Calculated properties

Q: What does r2SCAN+SOC give for holes in SrCaTi2O6 (Pmc21)?
A: The Seebeck coefficient at 600 K and a carrier concentration of 1e+18 cm⁻³ is 839 μV K⁻¹, the Seebeck coefficient at 600 K and a carrier concentration of 1e+19 cm⁻³ is 640 μV K⁻¹, the Seebeck coefficient at 600 K and a carrier concentration of 1e+20 cm⁻³ is 442 μV K⁻¹ and the Seebeck coefficient at 600 K and a carrier concentration of 1e+21 cm⁻³ is 247 μV K⁻¹.

Task: estimate the r2SCAN+SOC result for positive charge carriers (holes) in tetragonal AgTe₂Tm (remark: The undoped crystal's own electrons and holes change the coefficient by 10 μV/K or more up to 10¹⁸ per cm³ at 900 K, and the second set's often at heavier doping and lower temperature too. Those values hang on the gap, and on giving electrons and holes the same relaxation time. r2SCAN usually makes a gap too narrow. In the DFT code and without spin-orbit coupling, HSE06 gives these bands a gap of 1.40 eV).
Answer: Seebeck coefficient at 600 K and a carrier concentration of 1e+18 cm⁻³ 532 μV K⁻¹, Seebeck coefficient at 600 K and a carrier concentration of 1e+19 cm⁻³ 339 μV K⁻¹, Seebeck coefficient at 600 K and a carrier concentration of 1e+20 cm⁻³ 172 μV K⁻¹ and Seebeck coefficient at 600 K and a carrier concentration of 1e+21 cm⁻³ 71 μV K⁻¹

Task: estimate the HSE06+SOC result for electron transport in colquiriite-type CaF₆GaLi.
Answer: Seebeck coefficient at 600 K and a carrier concentration of 1e+18 cm⁻³ -516 μV K⁻¹, Seebeck coefficient at 600 K and a carrier concentration of 1e+19 cm⁻³ -320 μV K⁻¹ and Seebeck coefficient at 600 K and a carrier concentration of 1e+20 cm⁻³ -143 μV K⁻¹

Q: What does r2SCAN+SOC give for positive charge carriers (holes) in CCdFO₃Rb (#187) (remark: The holes are so heavy that they may hop rather than move in bands, which the calculation assumes)?
A: The Seebeck coefficient at 600 K and a carrier concentration of 1e+18 cm⁻³ is 860 μV K⁻¹, the Seebeck coefficient at 600 K and a carrier concentration of 1e+19 cm⁻³ is 661 μV K⁻¹, the Seebeck coefficient at 600 K and a carrier concentration of 1e+20 cm⁻³ is 463 μV K⁻¹ and the Seebeck coefficient at 600 K and a carrier concentration of 1e+21 cm⁻³ is 267 μV K⁻¹.

Task: estimate the r2SCAN+SOC result for electron transport in Au₂CaF₁₂ (#115).
Answer: Seebeck coefficient at 600 K and a carrier concentration of 1e+18 cm⁻³ -709 μV K⁻¹, Seebeck coefficient at 600 K and a carrier concentration of 1e+19 cm⁻³ -511 μV K⁻¹, Seebeck coefficient at 600 K and a carrier concentration of 1e+20 cm⁻³ -317 μV K⁻¹ and Seebeck coefficient at 600 K and a carrier concentration of 1e+21 cm⁻³ -145 μV K⁻¹

Q: What does HSE06+SOC give for electrons in InAlO3 (R-3)?
A: The Seebeck coefficient at 600 K and a carrier concentration of 1e+18 cm⁻³ is -433 μV K⁻¹, the Seebeck coefficient at 600 K and a carrier concentration of 1e+19 cm⁻³ is -240 μV K⁻¹ and the Seebeck coefficient at 600 K and a carrier concentration of 1e+20 cm⁻³ is -85 μV K⁻¹.

Task: estimate the HSE06+SOC result for positive charge carriers (holes) in AgAlSe₄Si (#82).
Answer: Seebeck coefficient at 600 K and a carrier concentration of 1e+18 cm⁻³ 723 μV K⁻¹, Seebeck coefficient at 600 K and a carrier concentration of 1e+19 cm⁻³ 525 μV K⁻¹, Seebeck coefficient at 600 K and a carrier concentration of 1e+20 cm⁻³ 329 μV K⁻¹ and Seebeck coefficient at 600 K and a carrier concentration of 1e+21 cm⁻³ 147 μV K⁻¹

Q: What does r2SCAN+SOC give for electron transport in ordered ZnTe₀.₂Se₀.₈ (#160) (remark: The undoped crystal's own electrons and holes change the coefficient by 10 μV/K or more up to 10¹⁸ per cm³ at 900 K, and the second set's often at heavier doping and lower temperature too. Those values hang on the gap, and on giving electrons and holes the same relaxation time. r2SCAN usually makes a gap too narrow. HSE06 gives these bands a gap of 1.17 eV)?
A: The Seebeck coefficient at 600 K and a carrier concentration of 1e+18 cm⁻³ is -320 μV K⁻¹, the Seebeck coefficient at 600 K and a carrier concentration of 1e+19 cm⁻³ is -144 μV K⁻¹ and the Seebeck coefficient at 600 K and a carrier concentration of 1e+20 cm⁻³ is -45 μV K⁻¹.

Task: estimate the HSE06+SOC result for positive charge carriers (holes) in CaGeO₈P₂ (#15).
Answer: Seebeck coefficient at 600 K and a carrier concentration of 1e+18 cm⁻³ 711 μV K⁻¹, Seebeck coefficient at 600 K and a carrier concentration of 1e+19 cm⁻³ 512 μV K⁻¹, Seebeck coefficient at 600 K and a carrier concentration of 1e+20 cm⁻³ 318 μV K⁻¹ and Seebeck coefficient at 600 K and a carrier concentration of 1e+21 cm⁻³ 145 μV K⁻¹

Q: What does r2SCAN+SOC give for electron transport in Ag₃S₈TeY₃ (#166)?
A: The Seebeck coefficient at 600 K and a carrier concentration of 1e+18 cm⁻³ is -611 μV K⁻¹, the Seebeck coefficient at 600 K and a carrier concentration of 1e+19 cm⁻³ is -413 μV K⁻¹, the Seebeck coefficient at 600 K and a carrier concentration of 1e+20 cm⁻³ is -221 μV K⁻¹ and the Seebeck coefficient at 600 K and a carrier concentration of 1e+21 cm⁻³ is -57 μV K⁻¹.

Task: estimate the HSE06+SOC result for electrons in YCuMgTe3 (P21/m).
Answer: Seebeck coefficient at 600 K and a carrier concentration of 1e+18 cm⁻³ -490 μV K⁻¹, Seebeck coefficient at 600 K and a carrier concentration of 1e+19 cm⁻³ -295 μV K⁻¹, Seebeck coefficient at 600 K and a carrier concentration of 1e+20 cm⁻³ -126 μV K⁻¹ and Seebeck coefficient at 600 K and a carrier concentration of 1e+21 cm⁻³ -53 μV K⁻¹

Task: estimate the r2SCAN+SOC result for holes in AgHfF5 (Immm).
Answer: Seebeck coefficient at 600 K and a carrier concentration of 1e+18 cm⁻³ 811 μV K⁻¹, Seebeck coefficient at 600 K and a carrier concentration of 1e+19 cm⁻³ 612 μV K⁻¹, Seebeck coefficient at 600 K and a carrier concentration of 1e+20 cm⁻³ 414 μV K⁻¹ and Seebeck coefficient at 600 K and a carrier concentration of 1e+21 cm⁻³ 214 μV K⁻¹